{"compound": "a-HfO2 and a-SiO2 between two TiN(001) electrodes (+1.7 O/nm²)", "system": "Ti atom (bonded to 5 N at 2.00 to 2.14 Å and 1 H at 2.22 Å; bonded to the added H; in the electrode's outer plane against the amorphous HfO2) at H on O's site (2.1 Å into the amorphous HfO2 from the electrode's outer plane) in a stack", "method": "LAK ΔSCF on r²SCAN geometries", "remark": "atoms' shifts narrowly missed their lab check; one small model of the interface", "core-level Ti 2p binding-energy shift (relative to the same atom without the defect) [eV]": -0.32}
{"compound": "amorphous HfO2 layer between (001)-oriented TiN electrodes with an additional 5.2 oxygen atoms per square nanometre", "system": "Ti atom (bonded to 1 H at 1.78 Å and 6 N at 2.05 to 2.18 Å; bonded to the added H; 2.2 Å into the electrode from the electrode's outer plane) at interstitial H (3.2 Å into the electrode from the electrode's outer plane) in a stack", "method": "r²SCAN ΔSCF", "remark": "atoms' shifts narrowly missed their lab check; one small model of the interface; the stack has a lower, rebuilt form", "core-level Ti 2p binding-energy shift (relative to the same atom without the defect) [eV]": -0.06}